Compound  System  Functional  Remark  Segregation energy E_seg (zero: solute substituting in bulk RuAl, negative: bound) [eV]
RuAl (CsCl prototype), Σ5 (310)[001] symmetric tilt GB, Mn on Al site  X_Al substitutional at the GB, distance to GB plane 2.6 Å, one X atom per 0.84 nm²  r²SCAN  not checked against measurements  0.23